## amorphous In-Ga-Zn oxide (In:Ga:Zn = 3:1:1), O atom (neighbours Ga at 1.91 Å (which has 5 O), In at 2.07 Å (5 O), In at 2.15 Å (6 O)), defect-free, quenched sample 5, 1 eV broadening, energy scale calibrated to ZnO's measured peak
LAK with a full core hole on r2SCAN geometries results
remark: such values missed their lab check; a learned potential made the glass
O K-edge XAS peak position (5th of 5 peaks): 543.0 eV

## bare GeO2 rutile (110), etch step Br2(g) → Br (on 1 Ge) + Br (on 1 O) (Br2 breaking its Br-Br bond), 1.07 nm² cell
r2SCAN+rVV10 results
remark: may be too low, as electrons may enter the slab's coarsely sampled conduction band; sensitive to the slab's thickness; charges from the smooth valence density
Σq_Bader (gas-derived atoms, TS): -0.06 e

## amorphous-state AlF3, reaction Al* + 3 F* + TMEDA(g) → Al vacancy + AlF3(TMEDA)(g) (TMEDA = tetramethylethylenediamine) at a top Al atom (originally bonded to 5 F), 1.39 nm² cell
HSE06-D3(BJ)//r2SCAN+rVV10 results
remark: not checked against measurements; one site of one small amorphous model
overall reaction energy per atom removed: 1.82 eV

## a Si vacancy near the interface of HfO2/SiO2 on Si(110), 6.5 Å into the Si from interface 4, the lower (110) face of Si against SiO2, at a site bonded to 4 Si
r2SCAN results
remark: one site in one model; a nearby site is lower; a lower state of another sort isn't counted; the same calculation in HSE06 missed its lab check
(0/-1) charge transition level above the Si VBM: 0.45 eV
(-1/-2) charge transition level above the Si VBM: 0.69 eV